Within HSE06 on r2SCAN geometries, an O atom (bonded to 2 In and 1 Ga; 3.65 Å from the defect) at interstitial H (charge +1; as a hydroxyl; nearest metals In at 2.3 Å, Ga at 2.4 Å, In at 2.5 Å, Ga at 2.6 Å and Ga at 2.9 Å) in InGaZnO4 in the amorphous state (remark: such values missed their lab check; a learned potential made the glass) is found to have a nuclear quadrupole coupling constant C_Q of ¹⁷O of 4.36 MHz.